Computed values

CrSnO4 (space group C2/m) was studied in r2SCAN+U, where its formation energy from the elements equals -1.94 eV per atom. α-B2O3 (space group P3121) was studied in r²SCAN (remark: signs depend on the cell's orientation), where its r11^el equals 0.83 pm/V and its r41^el equals 0.00 pm/V. BeHgTe2 (space group #122) was studied in r2SCAN+rVV10, where its rms vibrational amplitude of mercury along a single axis at T = 298 K equals 0.149 angstrom, its rms vibrational amplitude of beryllium along a single axis at T = 298 K equals 0.116 angstrom and its rms vibrational amplitude of tellurium along a single axis at T = 298 K equals 0.106 angstrom. alpha-AlLiO2 (at T = 600 K) was studied in r²SCAN, where its 50% thermal conductivity accumulation frequency at 100 nm grain size equals 251 1/cm and its 90% thermal conductivity accumulation frequency at 100 nm grain size equals 575 1/cm. Within r2SCAN+rVV10 and HSE06, NbP2Se6 (space group P1) is found to have a maximum longitudinal piezoelectric stress coefficient of 0.20 C/m², a maximum longitudinal piezoelectric strain coefficient of 6.1 pC/N, a largest shear component of the piezoelectric strain tensor of 11.3 pC/N, a hydrostatic d coefficient magnitude of 2.7 pC/N, a maximum longitudinal piezoelectric voltage coefficient g_33* of 48.1 mV m/N and a largest squared thickness coupling factor of 0.5 %. WAl5 (space group P6322) (at 300 K) was studied in r²SCAN (remark: metallic, and in good metals electrons carry most of the heat; the lattice part leaves out scattering by electrons, so may be too high), where its Wiedemann–Franz electronic thermal conductivity at room temperature equals 68 W/m-K, its lattice thermal conductivity (k_L) equals 9.8 W/m-K, its lattice thermal conductivity κ_l in the absence of isotopic disorder equals 9.8 W/m-K, its κ_lat (grain size 100 nm) equals 6.3 W/m-K, its thermal diffusivity of the lattice equals 4.1 mm²/s, its isochoric heat capacity Cv equals 2.39 MJ/(m³ K) and its heat-capacity-weighted anharmonic phonon linewidth as a percentage of frequency equals 0.90. ordered K0.75Li0.25Si (space group #62) was studied in r²SCAN, where its rms vibrational amplitude of potassium along a single axis at T = 298 K equals 0.182 angstrom, its rms vibrational amplitude of lithium along a single axis at T = 298 K equals 0.183 angstrom and its rms vibrational amplitude of silicon along a single axis at T = 298 K equals 0.146 angstrom. Within r2SCAN and r2SCAN+rVV10, ZrSe2 (space group #186) is found to have an ε(0) of 38.5. AlAuS2 (space group #194) (at T = 300 K) was studied in r²SCAN, where its frequency at which the normalised accumulated lattice thermal conductivity reaches 50% equals 69 1/cm and its frequency at which the normalised accumulated lattice thermal conductivity reaches 90% equals 196 1/cm. Ca3Sr2Sb4 (space group #14) was studied in HSE06 with spin–orbit coupling, where its σ_3/τ (undoped, 300 K) equals 0.00022 ×10¹⁸ per Ω m s, its σ_3/τ (undoped, 600 K) equals 0.072 ×10¹⁸ per Ω m s and its σ_3/τ (undoped, 900 K) equals 0.55 ×10¹⁸ per Ω m s. Within HSE06, GaRuSbO6 (space group P42nm) is found to have an ε_inf of 5.23, a n of 2.29, a birefringence of 0.200, a below-gap reflectance of 0.153 and an electronic polarisability of 13.5 Å³ per formula unit. CaSr2Se3 (space group #71) was studied in r2SCAN+rVV10, where its c_v at 298 K equals 0.319 J g⁻¹ K⁻¹.